compound	space group	case	functional	EA [eV]
GaS	#166	ultrathin sheet, 3 ML	PBE0@PBE	3.30